Computed values

monoclinic (P21/c) HfO2 with S on 3.12% of the anion sites (stress-free, Hf32O62S2 cell) was studied in r2SCAN+rVV10, where its effective coordination of Hf atoms equals 6.7, its mean interatomic distance from Hf to its bonded neighbors equals 2.136 angstrom, its effective coordination of O atoms equals 3.4, its mean interatomic distance from O to its bonded neighbors equals 2.133 angstrom, its effective coordination of S atoms equals 3.5 and its mean interatomic distance from S to its bonded neighbors equals 2.496 angstrom.
Within r2SCAN+rVV10, S-for-anion substituted P42/nmc HfO2, 6.25% of the anion sites (stress-free, Hf32O60S4 cell) (remark: the tetragonal cell is distorted, and is tetragonal only on average) is found to have an effective coordination of Hf atoms of 6.2, a mean interatomic distance from Hf to its bonded neighbors of 2.133 angstrom, an effective coordination of O atoms of 3.3, a mean interatomic distance from O to its bonded neighbors of 2.130 angstrom, an effective coordination of S atoms of 4.1 and a mean interatomic distance from S to its bonded neighbors of 2.536 angstrom.
non-polar orthorhombic (Pbcn) HfO2 with Se on 3.12% of the anion sites (stress-free, Hf32O62Se2 cell) was studied in r2SCAN+rVV10, where its effective coordination of Hf atoms equals 5.6, its mean interatomic distance from Hf to its bonded neighbors equals 2.086 angstrom, its effective coordination of O atoms equals 2.9, its mean interatomic distance from O to its bonded neighbors equals 2.086 angstrom, its effective coordination of Se atoms equals 3.8 and its mean interatomic distance from Se to its bonded neighbors equals 2.600 angstrom.
C-substituted perovskite SrHfO3 (1 C on Hf sites per 8 formula units) (stress-free, space group P1) was studied in r2SCAN+rVV10 (remark: not checked against measurements), where its Hf-site ECoN equals 5.6, its Δr_max(Hf) from the ideal site equals 0.15 angstrom, its ⟨C–X⟩ bond length equals 1.292 angstrom, its shortest C bond length equals 1.288 angstrom, its C-site ECoN equals 3 and its Δr_max(C) from the ideal site equals 1.18 angstrom.